Simulation summary

formula  case  method  remark  thermodynamic charge transition level ε(+2/+1) referenced to the In$_{0.5}$Ga$_{0.5}$As valence band maximum [eV]
As_Ga near the Al$_{2}$O$_{3}$/In$_{0.5}$Ga$_{0.5}$As(001) heterointerface on the cation-terminated face  depth 3.1 Å in In$_{0.5}$Ga$_{0.5}$As from interface 1, upper cation-terminated In$_{0.5}$Ga$_{0.5}$As(001)/Al$_{2}$O$_{3}$ interface  TASK  one site in one model; the same calculation in HSE06 missed its lab check  0.14